Simulation summary

Compound & Case & Theory & Remark & Result \\
\hline
Ta at the (20-21)[1-210] symmetric tilt grain boundary in hcp Ru & one solute atom per 0.72 nm² & RPBE & only its sign in r2SCAN was checked against measurements & change in ideal work of separation per segregant atom, Rice-Wang thermodynamic model, segregant remaining at its as-fractured site (negative if embrittling) 0.26 eV \\
Mn at the fcc Cu Σ7(111) twist grain boundary & Γ = 1/1.16 atoms/nm² & r2SCAN meta-GGA & only its sign was checked against measurements & Rice-Wang change in work of separation per solute atom, solute at its most stable site on either fracture surface (negative if embrittling) -0.06 eV; ΔW_sep (solute at its lowest-energy fracture-surface site) -0.01 J m⁻² \\